| Formula | Theory | Remark | Thermochemical threshold at 0 K [eV] |
|---|---|---|---|
| the gas-phase dissociative electron attachment e⁻ + GaMe3(C2H4) → GaMe3⁻ + C2H4 | r2SCAN-D4//ωB97X-D3(BJ) | not checked against measurements | 0.29 |